Computed values

amorphous InGaZnO4 of low density (4.75 g/cm³), 96 O atoms, defect-free, quenched sample 2
functional: r2SCAN
remark: not checked against measurements; a learned potential made the glass
initial-state O 1s BE shift vs. the overall O mean, averaged over the 11 atoms with 1 In and 2 Ga nearest neighbors: 0.09 eV
initial-state ⟨ΔE_B⟩ for O 1s (18 sites coordinated by 1 In, 1 Ga and 1 Zn, relative to ⟨E_B⟩ of all O sites): -0.09 eV
initial-state ⟨ΔE_B⟩ for O 1s (5 sites coordinated by 1 In, 1 Ga and 2 Zn, relative to ⟨E_B⟩ of all O sites): 0.47 eV
initial-state O 1s BE shift vs. the overall O mean, averaged over the 7 atoms with 1 In and 2 Zn nearest neighbors: -0.48 eV
initial-state O 1s BE shift vs. the overall O mean, averaged over the 3 atoms with 1 In and 3 Zn nearest neighbors: -0.01 eV